First-principles data

TASK predicts that TlI-type tin(II) sulfide (-1.6% [010] uniaxial strain) has a median optical transition energy of 3.637 eV. DFT (PBEsol) predicts that La2S2Te [I4/mmm] has a median optical transition energy of 3.824 eV. r2SCAN meta-GGA gives NaF5 [I4_1/amd] (under 5 GPa) a median optical transition energy of 1.566 eV. DD-RSH-CAM predicts that beta-PbO [Pbcm] has a median optical transition energy of 6.247 eV. MS-B86bl gives Mg2Zn2SSe3 [P-42_1m] a median optical transition energy of 6.256 eV. r2SCAN meta-GGA predicts that BaSrSb2O6 [Cm] (constrained to the BaSrBi2O6 lattice) has a median optical transition energy of 5.728 eV. rev-vdW-DF2 predicts that PtN2O2 [R-3m] (-2.4% [1-100] uniaxial strain) has a median optical transition energy of 4.827 eV, an E(ε) − E(0) of 4.713 meV atom⁻¹ and a tension-positive uniaxial stress of -4.144 GPa. rev-vdW-DF2 gives C5N4 [R3c] a median optical transition energy of 7.928 eV.